{"formula": "Y2Pt4CuSi3", "sg": "No. 115", "xc": "DFT-r2SCAN", "mean Y Bader volume [Å³]": 14.8, "mean Pt Bader volume [Å³]": 23.7, "mean Cu Bader volume [Å³]": 12.3, "mean Si Bader volume [Å³]": 11.7}
{"formula": "C8H16N2O6", "sg": "No. 14", "xc": "r²SCAN+rVV10 shifted to the HSE06 gap", "refractive index n in the crystallographic c direction at λ = 589 nm": 1.68, "n (E ∥ b, λ = 589 nm)": 1.70, "index of refraction for 589 nm light polarized perpendicular to the bc-plane": 1.81}